DFT results

compound	space group	theory	volume-normalized absorption cross section of a small nanosphere in water (400–700 nm) [μm²/μm³]	volume-normalized absorption cross section of a small nanosphere in water (700–1350 nm) [μm²/μm³]
MgPt2Zn2	No. 127	DFT-r2SCAN	16	6.3
Ca2LaAg2Al7	R-3m	DFT-r2SCAN	14	4.7
CaFe2Al9	No. 191	DFT-r2SCAN	9.0	3.5
LaY5Ag6	No. 65	DFT-r2SCAN	30	7.7